Calculated properties

CCSD(T)//ωB97X-D3(BJ) gives the gas-phase electron-impact dissociative ionization e + SiF(NH₃) → Si(NH₃)⁺ + F + 2e (remark: not checked against measurements) a thermochemical threshold energy at 0 K of 12.30 eV.

r2SCAN-D4//ωB97X-D3(BJ) predicts that the gas-phase dissociative electron attachment e⁻ + ZnEtF → ZnF + C2H5⁻ (remark: not checked against measurements) has a thermochemical threshold energy at 0 K of 3.23 eV.

B2GP-PLYP-D3(BJ)//ωB97X-D3(BJ) gives the gas-phase dissociative electron attachment e⁻ + Mg(OH)(OMe) → Mg(OMe) + OH⁻ (remark: not checked against measurements) a thermochemical threshold energy at 0 K of 2.86 eV.

B2GP-PLYP-D3(BJ)//ωB97X-D3(BJ) gives the gas-phase dissociative ionization e⁻ + BCl3(NMe3) → BCl2(NMe3) + Cl⁺ + 2 e⁻ (remark: not checked against measurements) a thermochemical threshold energy at 0 K of 17.79 eV.

CCSD(T)//ωB97X-D3(BJ) predicts that the gas-phase electron-impact dissociative ionization e + C₂HF → C₂F⁺ + H + 2e (parent molecule: fluoroacetylene) has a thermochemical threshold energy at 0 K of 16.95 eV.

B2GP-PLYP-D3(BJ)//ωB97X-D3(BJ) gives dissociative electron attachment to gas-phase GeCl₃(NiPr₂) yielding Cl⁻ and GeCl₂(NiPr₂) (remark: not checked against measurements) a thermochemical threshold energy at 0 K of 0.25 eV.

r2SCAN-D4//ωB97X-D3(BJ) gives the gas-phase DEA channel Mg(O₂CH)₂ + e⁻ → Mg(O₂CH)⁻ + O₂CH (remark: not checked against measurements) a thermochemical threshold energy at 0 K of 4.39 eV.

ωB97M-V//ωB97X-D3(BJ) gives fragmentation of a free PbS molecule into the Pb⁻ anion and atomic sulfur upon electron capture (remark: not checked against measurements) a thermochemical threshold energy at 0 K of 3.31 eV.

r2SCAN-D4//ωB97X-D3(BJ) gives the gas-phase dissociative ionization e⁻ + GaMe(OSiMe3) → Ga(OSiMe3) + CH3⁺ + 2 e⁻ (remark: not checked against measurements) a thermochemical threshold energy at 0 K of 10.96 eV.

PBE0-D3(BJ)//ωB97X-D3(BJ) predicts that e + Co(SiH₃) → Co+ + SiH₃- + e (ion-pair production, gas phase) (remark: not checked against measurements) has a thermochemical threshold energy at 0 K of 8.70 eV.

ωB97M-V//ωB97X-D3(BJ) predicts that dissociative electron attachment to gas-phase IrOF₄ yielding F⁻ and IrOF₃ (remark: not checked against measurements) has a thermochemical threshold energy at 0 K of -0.83 eV.

CCSD(T)//ωB97X-D3(BJ) predicts that the gas-phase DEA channel Ga(OH)₃ + e⁻ → Ga(OH)₂⁻ + OH (remark: not checked against measurements) has a thermochemical threshold energy at 0 K of 2.35 eV.

ωB97M-V//ωB97X-D3(BJ) predicts that the gas-phase dissociative ionization e⁻ + RuCp(SiH3)(CO)2 → RuCp(CO)2 + SiH3⁺ + 2 e⁻ (remark: not checked against measurements) has a thermochemical threshold energy at 0 K of 11.12 eV.

r2SCAN-D4//ωB97X-D3(BJ) predicts that dissociative electron attachment to gas-phase WO(OH)₂ yielding O⁻ and W(OH)₂ (remark: not checked against measurements; a ground state's spin is unsure) has a thermochemical threshold energy at 0 K of 6.52 eV.

PBE0-D3(BJ)//ωB97X-D3(BJ) gives the gas-phase dissociative electron attachment e⁻ + PO(OMe) → PO + OCH3⁻ (remark: not checked against measurements) a thermochemical threshold energy at 0 K of 2.77 eV.

PBE0-D3(BJ)//ωB97X-D3(BJ) predicts that the gas-phase dissociative ionization e⁻ + 1-C4F8 → CF3CFCFCF2 + F⁺ + 2 e⁻ (parent molecule: octafluoro-1-butene) has a thermochemical threshold energy at 0 K of 21.72 eV.

PBE0-D3(BJ)//ωB97X-D3(BJ) predicts that the gas-phase ion-pair formation e⁻ + Ti(allyl)Cl3 → TiCl3⁻ + allyl⁺ + e⁻ (remark: not checked against measurements) has a thermochemical threshold energy at 0 K of 7.87 eV.

PBE0-D3(BJ)//ωB97X-D3(BJ) predicts that the Cl-loss channel forming AlCl(NC₄H₈)⁻ in DEA to gaseous AlCl₂(NC₄H₈) (ligand: pyrrolidino) (remark: not checked against measurements) has a thermochemical threshold energy at 0 K of 3.30 eV.

ωB97M-V//ωB97X-D3(BJ) gives the gas-phase electron-impact dissociative ionization e + SiH₂I → SiHI⁺ + H + 2e (remark: not checked against measurements) a thermochemical threshold energy at 0 K of 11.19 eV.

CCSD(T)//ωB97X-D3(BJ) predicts that the gas-phase dissociative electron attachment e⁻ + BMe2 → BMe + CH3⁻ (remark: not checked against measurements) has a thermochemical threshold energy at 0 K of 2.99 eV.

ωB97M-V//ωB97X-D3(BJ) predicts that the gas-phase dissociative electron attachment e⁻ + CFCl2 → CCl2⁻ + F (remark: not checked against measurements) has a thermochemical threshold energy at 0 K of 2.62 eV.

r2SCAN-D4//ωB97X-D3(BJ) gives the gas-phase dissociative ionization e⁻ + AlMe2Et → AlMe2⁺ + C2H5 + 2 e⁻ (remark: not checked against measurements) a thermochemical threshold energy at 0 K of 9.23 eV.

PBE0-D3(BJ)//ωB97X-D3(BJ) predicts that the gas-phase dissociative ionization e⁻ + Ni(CO)3(py) → Ni(CO)3⁺ + pyridine + 2 e⁻ (py: pyridine) (remark: not checked against measurements; the double hybrid and the other functionals disagree) has a thermochemical threshold energy at 0 K of 8.57 eV.

PBE0-D3(BJ)//ωB97X-D3(BJ) predicts that the gas-phase dissociative electron attachment e⁻ + Zr(OEt)4 → Zr(OEt)3 + OEt⁻ (remark: not checked against measurements) has a thermochemical threshold energy at 0 K of 3.18 eV.

B2GP-PLYP-D3(BJ)//ωB97X-D3(BJ) gives the gas-phase dissociative electron attachment e⁻ + Ru(allyl)I(CO)2 → Ru(allyl)(CO)2 + I⁻ (remark: not checked against measurements) a thermochemical threshold energy at 0 K of -0.62 eV.

ωB97M-V//ωB97X-D3(BJ) predicts that the gas-phase dissociative ionization e⁻ + Si(iPr)F2 → Si(iPr)F + F⁺ + 2 e⁻ (remark: not checked against measurements) has a thermochemical threshold energy at 0 K of 22.50 eV.

r2SCAN-D4//ωB97X-D3(BJ) gives the gas-phase dissociative ionization e⁻ + SiH2Me2 → SiHMe2 + H⁺ + 2 e⁻ (remark: not checked against measurements) a thermochemical threshold energy at 0 K of 17.38 eV.

PBE0-D3(BJ)//ωB97X-D3(BJ) predicts that the gas-phase dissociative electron attachment e⁻ + MeCHO → CH2CHO⁻ + H (parent molecule: acetaldehyde) (remark: not checked against measurements) has a thermochemical threshold energy at 0 K of 2.17 eV.

r2SCAN-D4//ωB97X-D3(BJ) predicts that the gas-phase dissociative ionization e⁻ + HNMe2 → NMe2 + H⁺ + 2 e⁻ (parent molecule: dimethylamine) has a thermochemical threshold energy at 0 K of 17.29 eV.

r2SCAN-D4//ωB97X-D3(BJ) gives the gas-phase DEA channel Pd(PF₃)₂ + e⁻ → Pd(PF₃)⁻ + PF₃ (remark: not checked against measurements) a thermochemical threshold energy at 0 K of 0.60 eV.

PBE0-D3(BJ)//ωB97X-D3(BJ) gives the gas-phase ion-pair formation e⁻ + MoF5(NHtBu) → MoF4(NHtBu)⁺ + F⁻ + e⁻ (remark: not checked against measurements) a thermochemical threshold energy at 0 K of 8.54 eV.

B2GP-PLYP-D3(BJ)//ωB97X-D3(BJ) gives the gas-phase dissociative electron attachment e⁻ + W(OMe)2 → W(OMe) + OCH3⁻ (remark: not checked against measurements; a ground state's spin is unsure) a thermochemical threshold energy at 0 K of 3.87 eV.